Computed values

bare TiN(100) vs. a-Al2O3, σ(OH) = 7.2 nm⁻², initial uptake of MoOCl4 after the inhibitor pyridine (100 Pa; a full layer wherever it stays), partial pressure of the precursor: 10 Pa; transition-state theory on rev-vdW-DF2//r2SCAN+rVV10 (no better than guessing on published processes) (remark: this method missed its lab check on sticking probabilities; first steps on ideal surfaces, not a film's selectivity; one patch of a glass that a learned potential made; the limits are for a further step that takes 1 s or no time; the slab has a lower form; this approach missed its lab check on selectivity; uptake on TiN(100) may be too high); lower end of the estimated range of log10 of the TiN(100) versus Al2O3 uptake-rate ratio at 400 °C: -4.4; upper bound of the log10 uptake-rate ratio of TiN(100) to Al2O3 at 400 °C: 0.0